Computed values

Task: estimate the r²SCAN+rVV10 result for C4H6CaN6O8P2 in P2_1/c, #14.
Answer: average phonon frequency of the Ca atoms 234 1/cm, average phonon frequency of the C atoms 996 1/cm, average phonon frequency of the P atoms 613 1/cm, average phonon frequency of the O atoms 496 1/cm, average phonon frequency of the N atoms 734 1/cm and average phonon frequency of the H atoms 1711 1/cm